Crystal; Space group; Method; Formation energy from the elements [eV atom⁻¹]; measured
ScNiSn; Pnma, orthorhombic; r²SCAN; -0.6; -
θ-Al2O3; -; r²SCAN; -3.3; Al2O3 (rhombohedral, R-3c): formation enthalpy -1675.7 kJ/mol (298 K)
CaCd(CO3)2; R-3, rhombohedral; r²SCAN; -2.0; -
Cu3Sn; Cmcm, orthorhombic; r²SCAN; 0.0; Cu3Sn (orthorhombic Cu3Ti type, Pmmn): formation enthalpy -32.8 kJ/mol, or -0.085 eV/atom